Calculated properties

CuNaS (P4/nmm), +2% (001) biaxial strain; PET-MAD-S 1.6 (machine-learned potential) (remark: without LO-TO splitting); highest-frequency Γ mode without LO–TO splitting: 259 cm⁻¹
tantalum ditelluride, 2D sheet, in-plane strain: +4.5%, biaxial; CHGNet 0.3.0 (machine-learned potential) (remark: without LO-TO splitting); highest-frequency Γ mode without LO–TO splitting: 182 cm⁻¹
dicesium trisulfide (Cmc21); PET-MAD-S 1.6 (machine-learned potential) (remark: without LO-TO splitting); highest-frequency Γ mode without LO–TO splitting: 452 cm⁻¹
Ca2FeO6Ta (P4/mmm); SevenNet-0 (machine-learned potential) (remark: without LO-TO splitting); highest-frequency Γ mode without LO–TO splitting: 748 cm⁻¹